P1 S1 Zr1 (No. 129), (100) facet, d_slab = 8.9 Å
functional: GGA-PBEsol
surface energy: 1.28 J/m^2

Fe1 Ni3 (No. 129), (100) facet, d_slab = 7.3 Å
functional: r2SCAN+rVV10
remark: doubtful: it includes the strain energy of another functional's geometry
surface energy: 2.85 J/m^2

Nb2 Te3 (No. 11), (010) facet, d_slab = 5.4 Å
functional: GGA-PBEsol
surface energy: 0.73 J/m^2

Co1 In2 Sc3 (No. 123), (110) facet, d_slab = 9.0 Å
functional: DFT-LDA
remark: doubtful: it includes the strain energy of another functional's geometry
surface energy: 1.40 J/m^2